First-principles data

According to r²SCAN, Mo1 Si4 Ti1 V2 [Pm, monoclinic] has a mean distance from the V site to its 7 nearest neighbours of 2.540 Å. At the r²SCAN level, VNO [P21/c] shows a mean distance from the V site to its 7 nearest neighbours of 1.977 Å. At the r2SCAN+D3(BJ) level, Pt1 S4 Se2 V2 [C2/m, monoclinic] shows a mean distance from the V site to its 7 nearest neighbours of 2.420 Å.